r2SCAN gives Sn6S2PoTe3 in C2/m (+0.75% uniaxial strain parallel to [010]) a reflectance at 589 nm of 67.10 %, a refractive index at 589 nm of 4.172, an extinction coefficient at 589 nm of 4.897, a refractive index at 193 nm of 1.234 and an extinction coefficient at 193 nm of 1.513.
PBEsol gives CdHgOTe in P-4 (+1.5% biaxial strain parallel to (001), zero out-of-plane strain) an energy relative to the unstrained cell of 3.927 meV/atom and a mean in-plane stress, positive in tension of 1.813 GPa.
PBEsol predicts that LiCd2GaTe4 in I-42m has an energy of formation of -0.48 eV/atom.
EV93 predicts that AgAuTl2Te8 in P-1 has a density of states within about 0.4 eV of the Fermi level of 0.516 states/eV per atom.